DFT results

Compound  Symmetry  System  Theory  Remark  Result
bixbyite In$_2$O$_3$  No. 206  N$_{\mathrm{O}}$–V$_{\mathrm{O}}$ pair, charge +1, atom: In with 4 O at 2.08 to 2.24 Å and 1 N at 2.10 Å, 2.1 Å from the defect  HSE06 ΔSCF on r2SCAN geometries  such values missed their lab check, which had only other elements  ΔE$_B$(In 3d) relative to the same site in the perfect lattice 0.34 eV; In 3d BE shift referenced to the mean over In sites in the pristine host 0.36 eV
amorphous ternary oxide containing indium and zinc in a mole ratio of 1 to 1  -  In atom (neighbours O at 2.11, 2.16, 2.20, 2.27 and 2.36 Å; H at 1.96 Å; nearest metal Zn at 3.38 Å; 1.96 Å from the defect) at an O vacancy holding two H (charge +2; as one H on metal and a hydroxyl; the missing O was bonded to 4 In; nearest metals In at 2.0 Å, In at 2.1 Å, In at 2.4 Å, In at 2.6 Å and In at 3.5 Å)  HSE06 ΔSCF on r2SCAN geometries  not checked against measurements; a learned potential made the glass; without the cell's charged background, about 0.2 eV higher per unit of positive charge  In 3d chemical shift in binding energy, referenced to the average of all In sites in the defect-free film -0.03 eV
InGaZnO$_4$ in a low-density amorphous state at 5.53 g/cm³  -  metal with a share of the trapped electrons at an O vacancy (charge 0)  LAK ΔSCF on r2SCAN geometries  not checked against measurements; a learned potential made the glass; some sites may ionize in a larger cell; some sites include a lasting rearrangement of the glass  maximum ΔE$_B$(In 3d) over 25 In-occupied sites, referenced to the mean for In in the defect-free film 0.59 eV; 1σ spread of the In 3d core-level binding-energy shift over 25 sites where that atom is In 0.33 eV; mean In 3d binding energy of the 3 sites bound to 3 O minus that of all In atoms in the defect-free film 0.15 eV; mean In 3d binding energy of the 20 sites bound to 4 O minus that of all In atoms in the defect-free film -0.37 eV
amorphous ternary oxide containing indium and zinc in a mole ratio of 1 to 2  -  In atom (with a share of the trapped electrons; neighbours O at 2.22, 2.22, 2.35 and 2.43 Å; nearest metal Zn at 2.69 Å; 1.93 Å from the defect) at an O vacancy holding one H (charge -1; as H on metal; the missing O was bonded to 1 In and 3 Zn; nearest metals In at 1.9 Å, Zn at 1.9 Å, Zn at 2.3 Å, Zn at 2.4 Å and Zn at 3.6 Å)  HSE06 ΔSCF on r2SCAN geometries  not checked against measurements; a learned potential made the glass; it may ionize in a larger cell; metals trap two of the electrons, and in HSE06 such forms are almost never as stable as charge +1; without the cell's charged background, about 0.2 eV higher per unit of positive charge  In 3d chemical shift in binding energy, referenced to the average of all In sites in the defect-free film -0.70 eV
amorphous In-Ga-Zn oxide (In:Ga:Zn = 3:1:1)  -  In atom (with a share of the trapped electrons; neighbours O at 2.12, 2.12, 2.23, 2.33 and 2.64 Å; nearest metal In at 2.78 Å; 3.52 Å from the defect) at interstitial H (charge -1; as a hydroxyl; nearest metals Zn at 2.5 Å, Ga at 2.5 Å, Zn at 2.5 Å, In at 2.6 Å and In at 2.8 Å)  LAK ΔSCF on r2SCAN geometries  not checked against measurements; a learned potential made the glass; it may ionize in a larger cell; metals trap two of the electrons, and in HSE06 such forms are almost never as stable as charge +1; includes a lasting rearrangement of the glass; without the cell's charged background, about 0.2 eV higher per unit of positive charge  In 3d chemical shift in binding energy, referenced to the average of all In sites in the defect-free film -0.52 eV
amorphous Al2O3 on amorphous In3GaZn2O8  -  In atom (bonded to 5 O at 2.05 to 2.17 Å; 2.2 Å from the defect's centre; 1.1 Å into the amorphous In3GaZn2O8 from the interface) at an O vacancy (charge +2; 0.1 Å into the amorphous In3GaZn2O8 from the interface) in a stack  r2SCAN ΔSCF on HSE06 geometries  atoms' shifts narrowly missed their lab check; one small model of the interface; includes a wider rearrangement of the stack; atoms move off their sites  defect-induced shift in the In 3d binding energy of the same atom 0.04 eV
amorphous In-Ga-Zn oxide (In:Ga:Zn = 4:2:3)  -  In atom (with a share of the trapped electrons; neighbours O at 2.07, 2.21, 2.31 and 2.37 Å; nearest metal In at 2.75 Å; 5.71 Å from the defect) at interstitial H (charge -1; as a hydroxyl; nearest metals In at 2.6 Å, In at 2.7 Å, In at 3.0 Å, Zn at 3.0 Å and In at 3.2 Å)  r2SCAN ΔSCF  not checked against measurements; a learned potential made the glass; metals trap two of the electrons, and in HSE06 such forms are almost never as stable as charge +1; without the cell's charged background, about 0.2 eV higher per unit of positive charge  In 3d chemical shift in binding energy, referenced to the average of all In sites in the defect-free film -0.20 eV
amorphous HfO2 on amorphous InGaZnO4  -  In atom (bonded to 5 O at 2.04 to 2.26 Å; 1.4 Å into the amorphous InGaZnO4 from the interface) in a stack  r2SCAN ΔSCF on HSE06 geometries  atoms' shifts narrowly missed their lab check; one small model of the interface  core-level shift (CLS) of In 3d from its mean binding energy at interior sites of the amorphous InGaZnO$_4$ -0.22 eV
amorphous In-Ga-Zn oxide (In:Ga:Zn = 3:1:2)  -  In atom (with a share of the trapped electrons; neighbours O at 2.11, 2.18 and 2.29 Å; nearest metal Zn at 2.67 Å; 4.36 Å from the defect) at interstitial H (charge -1; as a hydroxyl; nearest metals Ga at 2.3 Å, In at 2.7 Å, In at 2.7 Å, Zn at 3.1 Å and In at 3.2 Å)  HSE06 ΔSCF on r2SCAN geometries  not checked against measurements; a learned potential made the glass; metals trap two of the electrons, and in HSE06 such forms are almost never as stable as charge +1; includes a lasting rearrangement of the glass; without the cell's charged background, about 0.2 eV higher per unit of positive charge  In 3d chemical shift in binding energy, referenced to the average of all In sites in the defect-free film -0.36 eV
amorphous phase of In-Ga-Zn-O with 2:1:1 cation stoichiometry  -  random atom, non-defective  LAK ΔSCF on r2SCAN geometries  not checked against measurements; a learned potential made the glass  ΔE$_B$(In 3d) relative to the In average in the defect-free film (mean of 14 sites) 0.01 eV; E$_b$(In 3d, lowest of 14 sites) − E$_b$(In 3d, defect-free film mean) -0.35 eV; XPS binding-energy shift of In 3d from the indium average in the defect-free film (highest value among 14 sites) 0.73 eV; 1-sigma scatter of the indium 3d core-electron binding energy shift (ΔCEBE) across 14 sites 0.29 eV; mean In 3d binding energy of the 6 sites bound to 5 O minus that of all In atoms in the defect-free film 0.10 eV; mean In 3d binding energy of the 8 sites bound to 6 O minus that of all In atoms in the defect-free film -0.06 eV
amorphous phase of In-Ga-Zn-O with 3:2:1 cation stoichiometry  -  In atom (with a share of the trapped electrons; neighbours O at 2.04, 2.21, 2.39 and 2.39 Å; H at 1.89 Å; nearest metal Ga at 2.68 Å; 1.74 Å from the defect) at an O vacancy holding one H (charge -1; as H on metal; the missing O was bonded to 3 In and 1 Ga; nearest metals Ga at 1.6 Å, In at 1.7 Å, In at 2.3 Å, In at 2.5 Å and Ga at 3.7 Å)  HSE06 ΔSCF on r2SCAN geometries  not checked against measurements; a learned potential made the glass; it may ionize in a larger cell; metals trap two of the electrons, and in HSE06 such forms are almost never as stable as charge +1; without the cell's charged background, about 0.2 eV higher per unit of positive charge  In 3d chemical shift in binding energy, referenced to the average of all In sites in the defect-free film -0.51 eV
amorphous phase of In-Ga-Zn-O with 5:1:6 cation stoichiometry  -  In atom (with a share of the trapped electrons; neighbours O at 2.10, 2.23, 2.31 and 2.47 Å; nearest metal Zn at 2.65 Å; 2.6 Å from the defect) at interstitial H (charge -1; as a hydroxyl; nearest metals Zn at 2.5 Å, In at 2.6 Å, In at 2.6 Å, Ga at 2.7 Å and Zn at 2.9 Å)  HSE06 ΔSCF on r2SCAN geometries  not checked against measurements; a learned potential made the glass; it may ionize in a larger cell; metals trap two of the electrons, and in HSE06 such forms are almost never as stable as charge +1; without the cell's charged background, about 0.2 eV higher per unit of positive charge  In 3d chemical shift in binding energy, referenced to the average of all In sites in the defect-free film -0.69 eV
amorphous ternary oxide containing indium and zinc in a mole ratio of 1 to 3  -  In atom (with a share of the trapped electrons; neighbours O at 2.14, 2.17, 2.19 and 2.36 Å; nearest metal Zn at 2.94 Å; 1.86 Å from the defect) at an O vacancy (charge 0; the missing O was bonded to 1 In and 3 Zn; nearest metals Zn at 1.6 Å, Zn at 1.8 Å, In at 1.9 Å, Zn at 3.1 Å and Zn at 3.2 Å)  HSE06 ΔSCF on r2SCAN geometries  not checked against measurements; a learned potential made the glass; it may ionize in a larger cell  In 3d chemical shift in binding energy, referenced to the average of all In sites in the defect-free film -0.62 eV
amorphous phase of In-Ga-Zn-O with 2:2:1 cation stoichiometry  -  random atom, non-defective  HSE06 ΔSCF on r2SCAN geometries  not checked against measurements; a learned potential made the glass  ΔE$_B$(In 3d) relative to the In average in the defect-free film (mean of 16 sites) 0.00 eV; E$_b$(In 3d, lowest of 16 sites) − E$_b$(In 3d, defect-free film mean) -0.46 eV; XPS binding-energy shift of In 3d from the indium average in the defect-free film (highest value among 16 sites) 0.53 eV; 1-sigma scatter of the indium 3d core-electron binding energy shift (ΔCEBE) across 16 sites 0.29 eV; mean In 3d binding energy of the 4 sites bound to 5 O minus that of all In atoms in the defect-free film 0.28 eV; mean In 3d binding energy of the 12 sites bound to 6 O minus that of all In atoms in the defect-free film -0.10 eV
amorphous ternary oxide containing indium and gallium in a mole ratio of 1 to 5  -  In atom (with a share of the trapped electrons; neighbours O at 2.11, 2.17, 2.28, 2.28 and 2.46 Å; nearest metal Ga at 2.81 Å; 2.15 Å from the defect) at an O vacancy (charge 0; the missing O was bonded to 1 In and 3 Ga; nearest metals Ga at 1.3 Å, In at 2.2 Å, Ga at 2.4 Å, Ga at 3.0 Å and In at 3.5 Å)  HSE06 ΔSCF on r2SCAN geometries  not checked against measurements; a learned potential made the glass  In 3d chemical shift in binding energy, referenced to the average of all In sites in the defect-free film -0.52 eV
amorphous In-Ga-Zn oxide (In:Ga:Zn = 5:1:3)  -  In atom (with a share of the trapped electrons; neighbours O at 2.15, 2.17, 2.19 and 2.36 Å; nearest metal In at 3.11 Å; 3.06 Å from the defect) at interstitial H (charge -1; as a hydroxyl; nearest metals Zn at 2.4 Å, In at 2.6 Å, In at 2.7 Å, In at 2.7 Å and In at 2.8 Å)  LAK ΔSCF on r2SCAN geometries  not checked against measurements; a learned potential made the glass; it may ionize in a larger cell; metals trap two of the electrons, and in HSE06 such forms are almost never as stable as charge +1; without the cell's charged background, about 0.2 eV higher per unit of positive charge  In 3d chemical shift in binding energy, referenced to the average of all In sites in the defect-free film -0.64 eV